First-principles data

1. cleavage of AlI<sub>3</sub>* into AlI<sub>2</sub>* and I* on NiAl(110) with Al/Ni termination and 3.0 preadsorbed EtCp per nm², 1.64 nm² of surface per periodic cell: r2SCAN+rVV10//rev-vdW-DF2 (remark: the same calculation in rev-vdW-DF2 missed its lab check on clean surfaces' barriers; an adsorbed state may be short-lived; it may split as it lands; the saddle has no imaginary mode on a rigid slab) activation barrier from the adsorbed reactant 1.11 eV
2. the reaction Al(N(CH3)2)3* → Al(N(CH3)2)2* + N(CH3)2* on Al/Cu-terminated η2-CuAl(001) (axes b < c < a): rev-vdW-DF2 (remark: this method missed its lab check) activation barrier from the adsorbed reactant 0.92 eV, energy of the transition state relative to the gas-phase reactant -2.10 eV
3. cleavage of CH<sub>3</sub>CHCHC* into CH<sub>2</sub>CHCHC* and H* on the Al/Cu-terminated (101) surface of θ-phase CuAl<sub>2</sub>: r2SCAN+rVV10//rev-vdW-DF2 (remark: the same calculation in rev-vdW-DF2 missed its lab check) activation barrier from the adsorbed reactant 1.25 eV
4. elementary step CH<sub>2</sub>CNH* → CH<sub>2</sub>CN* + H* at the Al/Ru-terminated (110) surface of RuAl: RPBE//rev-vdW-DF2 activation barrier from the adsorbed reactant 1.29 eV, energy of the transition state relative to the gas-phase reactant -0.29 eV
5. elementary step CH<sub>3</sub>C(O)CC(CH<sub>3</sub>)O* → CH<sub>3</sub>CCC(CH<sub>3</sub>)O* + O* at the Co/Si-terminated (110) surface of CoSi<sub>2</sub>: RPBE//rev-vdW-DF2 (remark: the surface itself rearranges) activation barrier from the adsorbed reactant 0.47 eV
6. SiH<sub>3</sub>Cl(a) → SiH<sub>2</sub>Cl(a) + H(a) on Si-terminated t-MoSi<sub>2</sub>(112) predosed to a coverage of 16.9 F atoms/nm², 1.24 nm² of surface per periodic cell: optB88-vdW//rev-vdW-DF2 (remark: the same calculation in rev-vdW-DF2 missed its lab check on clean surfaces' barriers; the surface itself rearranges; the layer has a lower arrangement that the search missed; the layer rearranges into a higher form than its reference, and a lower one may exist; may include a further rebuilding of the surface) activation barrier from the adsorbed reactant 1.85 eV
7. step Ir(acac)(CO)<sub>2</sub>* → Ir(acac)(CO)* + CO* on an Ir(111) slab carrying 5.6 preadsorbed NH per nm², 1.61 nm² cell, acac: acetylacetonate: RPBE//rev-vdW-DF2 (remark: the layer has a lower arrangement that the search missed; the search may have missed a lower arrangement of the layer) activation barrier from the adsorbed reactant 0.53 eV, energy of the transition state relative to the gas-phase reactant 0.44 eV, energy of the transition state less that on the clean surface, both relative to the gas 0.62 eV
8. CH<sub>3</sub>CH(CH<sub>3</sub>)OH(a) → CH<sub>3</sub>CH(CH<sub>2</sub>)OH(a) + H(a) on the Mo(110) surface with a preadsorbed chlorine density of 8.0 atoms/nm², 1.12 nm² of surface per periodic cell: rev-vdW-DF2 (remark: this method missed its lab check on clean surfaces' barriers; the layer rearranges into a higher form than its reference, and a lower one may exist; the barrier may be too high, as the path starts above the reactants' lowest state) activation barrier from the adsorbed reactant 1.59 eV
9. reaction Ru(PhEt)(chd)* → Ru(chd)* + PhEt* on Ru(10-11), PhEt: ethylbenzene, chd: 1,3-cyclohexadiene: rev-vdW-DF2 (remark: this method missed its lab check; an adsorbed state has a lower form, perhaps behind a barrier; the path may rise further; only an estimate, as no saddle converged) activation barrier from the adsorbed reactant 0.84 eV
10. reaction Ni(CH2CHCH)(Cp)* → Ni(Cp)* + CH2CHCH* on Al-terminated Ni2Al3(10-11): rev-vdW-DF2 (remark: this method missed its lab check) activation barrier from the adsorbed reactant 0.13 eV
11. bond-breaking step CH<sub>3</sub>OH* → CH<sub>3</sub>O* + hydrogen adatom on rhodium (211) with a preadsorbed CH<sub>2</sub>CHCH<sub>2</sub> density of 2.8 nm⁻², 1.07 nm² of surface per periodic cell: rev-vdW-DF2 (remark: this method missed its lab check on clean surfaces' barriers) activation barrier from the adsorbed reactant 0.70 eV, reverse activation barrier from the separately adsorbed products 0.96 eV, energy of the transition state less that on the clean surface, both relative to the gas 0.39 eV
12. surface step Rh(CH<sub>2</sub>CHCH<sub>2</sub>)(CO)<sub>2</sub>(ads) → Rh(CO)<sub>2</sub>(ads) + CH<sub>2</sub>CHCH<sub>2</sub>(ads) on Al/Rh-terminated RhAl(110) with a preadsorbed CH<sub>2</sub>CHCH<sub>2</sub> coverage of 2.0 nm⁻², 1.01 nm² of surface per periodic cell: r2SCAN+rVV10//rev-vdW-DF2 (remark: the same calculation in rev-vdW-DF2 missed its lab check on clean surfaces' barriers; the saddle has no imaginary mode on a rigid slab; the saddle is mainly another motion than the bond's breaking) activation barrier from the adsorbed reactant 0.65 eV, energy of the transition state relative to the gas-phase reactant -2.59 eV, energy of the transition state less that on the clean surface, both relative to the gas 0.23 eV
13. reaction Al(EtCp)(CH3)2* → Al(EtCp)(CH3)* + CH3* on Al/Ir-terminated IrAl(110): RPBE//rev-vdW-DF2 (remark: an adsorbate's ring lies on the surface, and has nearly left its metal) activation barrier from the adsorbed reactant 0.31 eV
14. the reaction SiH3N(CH3)2* → SiH2N(CH3)2* + H* on Si-terminated tetragonal WSi2(112) precovered with 12.9 O per nm², 1.24 nm² cell: rev-vdW-DF2 (remark: this method missed its lab check on clean surfaces' barriers; the surface itself rearranges; may include a further rebuilding of the surface) activation barrier from the adsorbed reactant 1.30 eV, energy of the transition state less that on the clean surface, both relative to the gas 0.79 eV
15. the reaction Si2Cl6* → 2 SiCl3* on Co/Si-terminated CoSi(100) precovered with 1.9 (Cp) per nm², 1.56 nm² cell: rev-vdW-DF2 (remark: this method missed its lab check on clean surfaces' barriers; the barrier may be far too high, as the path may not begin at the reactant's lowest pose) activation barrier from the adsorbed reactant 1.43 eV, energy of the transition state relative to the gas-phase reactant -0.49 eV
16. Al(CH<sub>3</sub>)<sub>3</sub>* → Al(CH<sub>3</sub>)<sub>2</sub>* + CH<sub>3</sub>* on I-precovered, Al-terminated Al<sub>3</sub>Ti(110) (6.4 I/nm²), 1.4 nm² of surface per periodic cell: rev-vdW-DF2 (remark: this method missed its lab check on clean surfaces' barriers; the layer has a lower arrangement that the search missed; the layer rearranges into a higher form than its reference, and a lower one may exist) activation barrier from the adsorbed reactant 0.96 eV, energy of the transition state relative to the gas-phase reactant 0.45 eV
17. the reaction SiI2N(CH3)2* → N(CH3)2* + SiI2* on Si/Ti-terminated Ti5Si3(0001): RPBE//rev-vdW-DF2 (remark: the program warned about an electronic state) activation barrier from the adsorbed reactant 1.19 eV
18. elementary step Hf(NH<sub>3</sub>)Cl<sub>2</sub>* → Hf(NH<sub>3</sub>)Cl* + Cl* at the Hf/N-terminated (100) surface of HfN: rev-vdW-DF2 (remark: this method missed its lab check) activation barrier from the adsorbed reactant 0.93 eV
19. reaction ScCp2Cl* → ScCp2* + Cl* on Al/Sc-terminated Al3Sc(111) precovered with 15.3 Al per nm², 2.03 nm² of surface per periodic cell: optB88-vdW//rev-vdW-DF2 (remark: the same calculation in rev-vdW-DF2 missed its lab check on clean surfaces' barriers; the surface itself rearranges; the layer rearranges into a higher form than its reference, and a lower one may exist; only an estimate, as no saddle converged) activation barrier from the adsorbed reactant 0.77 eV, energy of the transition state relative to the gas-phase reactant -1.15 eV
20. dissociation of adsorbed BF<sub>3</sub> into adsorbed BF<sub>2</sub> and F on Pt(111): r2SCAN+rVV10//rev-vdW-DF2 (remark: the same calculation in rev-vdW-DF2 missed its lab check) activation barrier from the adsorbed reactant 1.28 eV, energy of the transition state relative to the gas-phase reactant 0.95 eV
21. reaction Al(EtCp)Cl2* → AlCl2* + (EtCp)* on Al/Co-terminated CoAl(110): rev-vdW-DF2 (remark: this method missed its lab check; an adsorbate's ring lies on the surface, and has nearly left its metal; the program warned about an electronic state) activation barrier from the adsorbed reactant 0.59 eV
22. reaction AlH3(N(CH3)3)* → AlH2(N(CH3)3)* + H* on Al-terminated Al3Ta(110) precovered with 7.2 Br per nm², 1.4 nm² of surface per periodic cell: rev-vdW-DF2 (remark: this method missed its lab check on clean surfaces' barriers; the surface itself rearranges; the layer has a lower arrangement that the search missed; may include a further rebuilding of the surface) activation barrier from the adsorbed reactant 0.74 eV
23. the reaction Pt(CH3)3(Cp)* → Pt(CH3)3* + (Cp)* on Si-terminated PtSi(011) (axes b < a < c) precovered with 3.8 CH3 per nm², 1.58 nm² cell: rev-vdW-DF2 (remark: this method missed its lab check on clean surfaces' barriers; the barrier may be too high, as the path starts above the reactants' lowest state; the saddle has no imaginary mode on a rigid slab; further bonds break past the saddle) activation barrier from the adsorbed reactant 1.14 eV, energy of the transition state relative to the gas-phase reactant -0.44 eV
24. TaN(10-11) surface reaction CH<sub>3</sub>O* → HCHO* + H* (ε phase, N-terminated slab): r2SCAN+rVV10//rev-vdW-DF2 (remark: the same calculation in rev-vdW-DF2 missed its lab check) activation barrier from the adsorbed reactant 1.17 eV
25. elementary step *HCN → *CH + *N over Sc/Si-terminated ScSi(010) (lattice parameters ordered c < a < b): RPBE//rev-vdW-DF2 activation barrier from the adsorbed reactant 1.16 eV, energy of the transition state relative to the gas-phase reactant -0.13 eV
26. the reaction NiCp2* → Ni(cyclo[CCHCHCHCH])(Cp)* + H* on Ni/Si-terminated NiSi(010) (axes b < a < c): r2SCAN+rVV10//rev-vdW-DF2 (remark: the same calculation in rev-vdW-DF2 missed its lab check) activation barrier from the adsorbed reactant 0.93 eV, energy of the transition state relative to the gas-phase reactant -1.14 eV
27. decomposition Si(CH<sub>3</sub>)<sub>3</sub>(N(C(CH<sub>3</sub>)(NCH<sub>3</sub>))(CH<sub>3</sub>))(a) → Me-amd(a) + Si(CH<sub>3</sub>)<sub>3</sub>(a) on Ni (111), Me-amd: N,N'-dimethylacetamidinate: optB88-vdW//rev-vdW-DF2 (remark: the same calculation in rev-vdW-DF2 missed its lab check) activation barrier from the adsorbed reactant 0.98 eV, energy of the transition state relative to the gas-phase reactant -0.57 eV
28. reaction SiH3N(CH3)2* → N(CH3)2* + SiH3* on Si-terminated IrSi(011) (axes b < a < c) precovered with 2.5 CH2CHCH2 per nm², 1.57 nm² of surface per periodic cell: optB88-vdW//rev-vdW-DF2 (remark: the same calculation in rev-vdW-DF2 missed its lab check on clean surfaces' barriers; the layer rearranges into a higher form than its reference, and a lower one may exist; it may split as it lands; the path may rise further; only an estimate, as no saddle converged) activation barrier from the adsorbed reactant 0.29 eV
29. W(CO)<sub>3</sub>* → W(CO)<sub>2</sub>* + CO* on W(110): RPBE//rev-vdW-DF2 (remark: only an estimate, as no saddle converged) activation barrier from the adsorbed reactant 0.38 eV
30. reaction RuCl2(CO)3* → RuCl2(CO)2* + CO* on Ru/Si-terminated CsCl-type RuSi(110) precovered with 5.1 Cl per nm², 0.97 nm² of surface per periodic cell: rev-vdW-DF2 (remark: this method missed its lab check on clean surfaces' barriers; the surface itself rearranges; an adsorbed state may be short-lived; the saddle has no imaginary mode on a rigid slab; the layer rearranges into a higher form than its reference, and a lower one may exist) activation barrier from the adsorbed reactant 0.61 eV
31. the reaction Mo(NH3)(CO)5* → Mo(NH2)(CO)5* + H* on Mo/N-terminated β-Mo2N(001): rev-vdW-DF2 (remark: this method missed its lab check; only an estimate, as no saddle converged) activation barrier from the adsorbed reactant 2.28 eV